Sc₅Ru₄In (space group P4/mmm); r2SCAN; N(E) within ~0.2 eV of EF: 0.545 states/eV per atom; G_Hill: 53.95 GPa; polycrystalline Young's modulus (Hill): 140.8 GPa; elastic stiffness coefficient c11: 234.1 GPa; elastic stiffness coefficient c12: 75.77 GPa; elastic stiffness coefficient c13: 81.29 GPa
Al₂GaP₃ (space group Immm); PBEsol; N(E) within ~0.2 eV of EF: 0.430 states/eV per atom
MoRuCo₄ (space group F4̄3m); LDA (VWN); N(E) within ~0.2 eV of EF: 1.802 states/eV per atom; near-EF spin polarization: -38.54 %; maximum local spin moment: 0.700 μB
La₂Y₂In₂O (space group I4/mmm), lattice parameters set to La₂Sc₂In₂O values; HSEsol (remark: doubtful: the average over energy may be far from the value at the Fermi level itself, and can even change the other way); N(E) within ~0.2 eV of EF: 0.452 states/eV per atom
ordered Sn₂Ge₀.₅Si₀.₅C (space group Pm); PBEsol; N(E) within ~0.2 eV of EF: 0.227 states/eV per atom
Co2IrNi (space group P4/mmm); PBEsol; N(E) within ~0.2 eV of EF: 1.275 states/eV per atom; Fermi-surface average of vF: 2.895 10⁵ m/s; near-EF spin polarization: -11.24 %; G_Hill: 130.0 GPa; polycrystalline Young's modulus (Hill): 330.9 GPa; elastic stiffness coefficient c11: 366.2 GPa
Hf2Zr6ON (space group Fm-3m), +1% uniaxial strain along [110], other dimensions held; PBEsol; N(E) within ~0.2 eV of EF: 0.778 states/eV per atom; strain-induced change in total energy: 1.286 meV/atom; σ (uniaxial, tension positive): 2.456 GPa
Sc₄CAs₂ (space group I4/mmm), lattice parameters set to Sc₄CSb₂ values; OFR2; N(E) within ~0.2 eV of EF: 0.961 states/eV per atom